Computed values

| compound | symmetry | theory | result |
|---|---|---|---|
| V2Li6O7 | P-1, triclinic | r2SCAN | volume 8.9 Å³ per atom |
| Li3AlH6 | R-3 | HSE06 | calculated band gap 4.70 eV |